Computed values

TiI4 adsorbed on Si(100)-(2×1), with one Cl on each dimer atom, coverage 0.85 per nm², intact
functional: r2SCAN+rVV10
remark: not checked against measurements; at best metastable, as a reacted form is lower in r2SCAN+rVV10
adsorption energy (negative if bound): -0.42 eV

the aqueous equilibrium [Ce(NH2OH)(H2O)7]³⁺ ⇌ [Ce(NH2O)(H2O)6]²⁺ + H2O + H⁺, ligand, in any protonation state: hydroxylamine
functional: PBE0-D3(BJ)/SMD//B3LYP-D4 with 12 explicit outer waters
remark: the same calculation in ωB97M-V/SMD missed its lab check; the method's mean absolute error on like measurements is 2.2 log units
pKa at 25 °C: 4.3